With PET-OMat-S (machine-learned potential), we obtain for Cu7AgCd4 (#38) (remark: doubtful: the cell and its end members may not have kept one structure) a formation energy referenced to the P63/mmc phases of Cu2Cd and Ag2Cd of 16.13 meV/atom.
With LDA, we obtain for the (010) surface of Si2N2O (Cmc21) (11.0 Å film) a calculated minimum direct energy gap of 3.217 eV.
With PBEsol, we obtain for BaCa (#221) an atomic volume of 50 Å^3/atom.
Calculations on the (10-10) surface of w-AlN (thickness t = 16.2 Å) with revPBE+D3(BJ) yield an electron affinity χ of 2.6 eV. As measured, AlN (wurtzite, P63mc) has an electron affinity of 1.9 eV (298 K).
Calculations on the (100) surface of AgAl4 (#12) (thickness t = 8.2 Å) with EAM (force field) yield a surface energy σ of 1.1 J/m^2.
Calculations on Te substituting for Br in Li4Cl3Br (Cmmm) (1 in 4) with PET-OMat-S (machine-learned potential) yield a substitutional energy of 3.1 eV.
With LDA, we obtain for a 2D sheet of Hf2ZrSe6 (#12) (2L) a valence band maximum below the vacuum level of 5.6 eV.
Calculations on CdMg3Te4 (#6) with r²SCAN+D3(BJ) yield an atomic volume of 34 Å^3/atom.
With PBEsol, we obtain for the (110) surface of Sc4InN5 (I4/mmm) (9.0 Å film) a surface energy σ of 1.2 J/m^2.
Calculations on Zn(Cu) (site 1 of 2) in Cu3PTe4 (#121) (substituted fraction x = 1/12) with r2SCAN yield a substitutional energy of -0.3 eV.
With PBEsol, we obtain for Ga(Al) (site 5 of 6) in Ti2CoAl3 (#25) (8.33% Ga-doped) a lattice constant a of 3.825 angstrom, a cell length b of 3.911 angstrom, a lattice constant c of 11.54 angstrom, a ⟨dNN⟩ (dopant site, 12-fold coordination) of 2.664 angstrom and a change in cell volume per atom of -0.312 %.
Calculations on the (110) surface of rock-salt LiCl (thickness t = 10.7 Å) with optB88-vdW yield a valence band maximum below the vacuum level of 6.7 eV.
Calculations on a 2D sheet of Ga6Te2SeS3 with r2SCAN yield a nearest-neighbor distance averaged over all atoms of 2.443 angstrom, a distance between the outermost atomic planes of 4.784 angstrom, a lattice constant a of 6.585 angstrom, a mean nearest-neighbour (NN) distance of tellurium for a coordination number of 3 of 2.616 angstrom and a mean nearest-neighbour (NN) distance of selenium for a coordination number of 3 of 2.428 angstrom.
With SevenNet-l3i5 (machine-learned potential), we obtain for MgZn3Ge4O12 (C2) a ΔEf of -1.7 eV/atom.
With HSE06, we obtain for the (010) surface of CrF2 (P21/c) (11.6 Å film) an electron affinity χ of 3.3 eV.
With PBEsol, we obtain for a neutral Fe vacancy in FePd (P63/mmc) (36-atom cell) a density of states N(E) averaged over approximately EF ± 0.4 eV of 0.925 states/eV per atom, a spin polarization P close to the Fermi level of -59.85 %, a net spin magnetic moment per cell of 54.33 Bohr magnetons and a maximum local spin moment of 2.913 Bohr magnetons.